With r2SCAN+rVV10, against HSE06's band edges, we obtain for interstitial H in BeTe4Zn3 (#31) a position of the defect's donor level below E_CBM of 2.04 eV, an acceptor ionisation energy (E_A − E_V) of 0.54 eV, an energy separation between the deepest defect level and the nearest band edge of 0.54 eV and a H⁺ interstitial formation energy at the valence band edge of 1.44 eV.
With r2SCAN+rVV10, against HSE06's band edges, we obtain for interstitial H in Li2Ca2Sn2Te5 (P-3m1) a position of the defect's donor level below E_CBM of 0.84 eV, an acceptor ionisation energy (E_A − E_V) of 0.33 eV, an energy separation between the deepest defect level and the nearest band edge of 0.33 eV and a H⁺ interstitial formation energy at the valence band edge of 1.53 eV.